First-principles data

At the r²SCAN level, tetragonal Ga₃AgPt₄Sr₂ in P4̄m2 shows a formation energy from the elements of -0.8 eV per atom.